DFT results

sample 2 of the contact of amorphous Ti$_{0.50}$(Si,Ge)0.50 on Si$_{0.5}$Ge$_{0.5}$ with Ge replaced by Sb at plane 5, site 3 (2 Ge and 2 Si neighbours) | r2SCAN (VASP, relaxed, force limit: 0.015, spin orbit: False) | ΔE$_{seg}$ (bulk reference): -0.256 eV | change in electron Schottky barrier height: -0.665 eV | ΔV (doped − undoped): 9.55 Å3
Σ3(112) CSL boundary in Mo hosting nitrogen in interstitial void no. 1 | LDA (VASP, on a learned potential's structure) | grain boundary segregation energy per defect: -1.69 eV | boundary energy γ: -1.66 J/m^2
second atomic structure of the Σ = 27 (115) copper grain boundary | PET-MAD (a learned potential, grain ang: 20, relaxed ang: 14) | GB excess volume: 0.310 Å
As-on-Si defect in atomic layer 5 (site 1, next to 4 Si atoms) of the Si/amorphous Ti$_{0.50}$Si$_{0.50}$ junction, wide sample 1 | r2SCAN (VASP, relaxed) | ΔE$_{seg}$ (bulk reference): -0.291 eV | change in electron Schottky barrier height: -0.361 eV | ΔV (doped − undoped): -0.195 Å3
O adsorbed on monolayer Ti on Rh/Ir(111) under +3.5% strain | HSE06 (VASP) | O adsorption energy at 1/4 ML coverage: -7.17 eV | adsorption-induced work-function shift ΔΦ at θ = 1/4 ML: 0.43 eV
phosphorus incorporated interstitially in an amorphous Pt$_{0.50}$Si$_{0.50}$ film contacting Si (site 3 of sample 3, with 5 platinum and 3 silicon neighbors) | r2SCAN (VASP, unrelaxed) | ΔE$_{seg}$ (bulk reference): 2.36 eV | change in electron Schottky barrier height: -0.0282 eV
arsenic jump along Se-O-Si(IV), with Se replacing Si(III), across the 131° Si-O-Si linkage no. 6 in model A of the Si(110)–SiO$_{2}$ interface | r2SCAN (VASP, relaxed) | net energy change on hopping: -0.723 eV | migration barrier E$_{m}$: 0 eV
reaction between HF, CH$_{3}$OH and F$_{3}$Si–OSiF$_{3}$ | OrbMol (a learned potential, on PBE0 structures) | activation energy E$_{a}$: -0.084 eV | net energy change on reaction: -0.178 eV